Q: What does LC-ωPBE-D3(BJ)/SMD//B3LYP-D4 give for the solution-phase reaction HOCl + Ge(OH)₂(SiH₃)₂ → HCl + Ge(OH)₂(SiH₃)(OSiH₃) (solvent: water) (undissociated molecules at 1 mol/L in pure water, no explicit solvent) (remark: checked against only a few measurements)?
A: The Gibbs free energy of reaction at 25 °C is -368.9 kJ/mol.

Q: What does ωB97M-V/SMD//B3LYP-D4 give for the aqueous reaction CH3COOH + Al(OH)2(NHAl(OH)2(H2O))(H2O) → Al(OH)2(OC(O)(CH3))(H2O) + Al(OH)2(NH2)(H2O) (undissociated molecules at 1 mol/L in pure water, no explicit solvent) (remark: checked against only a few measurements)?
A: The Gibbs free energy of reaction at 25 °C is -44.5 kJ/mol and the change in electronic energy on reaction is -41.4 kJ/mol.

Q: What does ωB97M-V/C-PCM//B3LYP-D4 give for the aqueous reaction H3PO4 + SiF(OH)3 → H2O + SiF(OH)2(OP(O)(OH)2) (undissociated molecules at 1 mol/L in pure water, no explicit solvent) (remark: checked against only a few measurements)?
A: The Gibbs free energy of reaction at 25 °C is 14.5 kJ/mol.

Task: estimate the r2SCAN-D4/SMD//B3LYP-D4 result for the reaction of Hf(OH)₃(NHHf(OH)₃) with H₂O in water to yield Hf(OH)₃(NH₂) and Hf(OH)₄ (undissociated molecules at 1 mol/L in pure water, no explicit solvent) (remark: checked against only a few measurements).
Answer: Gibbs free energy of reaction at 25 °C -60.3 kJ/mol

Q: What does DLPNO-CCSD(T)/CBS//B3LYP-D4 plus ωB97M-V/SMD solvation give for the solution-phase reaction HF + SiH(GeH₃)(SiH₃)₂ → SiHF(SiH₃)₂ + GeH₄ (solvent: water) (undissociated molecules at 1 mol/L in pure water, no explicit solvent) (remark: checked against only a few measurements; the continuum hydrates HF too weakly)?
A: The Gibbs free energy of reaction at 25 °C is -70.7 kJ/mol.

Task: estimate the ωB97M-V/C-PCM//B3LYP-D4 result for the solution-phase reaction SiF(CH₃)₂(OSiH₃) + H₂O → SiF(OH)(CH₃)₂ + SiH₃(OH) (solvent: water) (undissociated molecules at 1 mol/L in pure water, no explicit solvent) (remark: checked against only a few measurements).
Answer: Gibbs free energy of reaction at 25 °C 5.5 kJ/mol

Task: estimate the r2SCAN-D4/SMD//B3LYP-D4 result for the solution-phase reaction H₂O + Si(OH)₃(AsH₂) → Si(OH)₄ + AsH₃ (solvent: water) (undissociated molecules at 1 mol/L in pure water, no explicit solvent) (remark: checked against only a few measurements).
Answer: Gibbs free energy of reaction at 25 °C -89.9 kJ/mol

Q: What does LC-ωPBE-D3(BJ)/SMD//B3LYP-D4 give for the solution-phase reaction Br₂ + Ga(OH)₂(PH₂)(H₂O) → PH₂Br + GaBr(OH)₂(H₂O) (solvent: water) (undissociated molecules at 1 mol/L in pure water, no explicit solvent) (remark: checked against only a few measurements)?
A: The Gibbs free energy of reaction at 25 °C is -206.8 kJ/mol.